- ZrRuSi$_{4}$ (Amm2): PBEsol (remark: doubtful) density of states N(E) averaged over approximately E$_{F}$ ± 0.2 eV 0.151 states/eV per atom